First-principles data

Mg2LaN2 [P-3m1, trigonal]; DFT-r2SCAN; daylight through a 10 nm film 79 %; width of hyperbolic range 1.43 eV; mean interband ε2 from 800 to 2500 nm 0.61
Y8P3Se4S [R-3m, rhombohedral]; DFT-r2SCAN; daylight through a 10 nm film 80 %; width of hyperbolic range 0.18 eV; mean interband ε2 from 800 to 2500 nm 8.8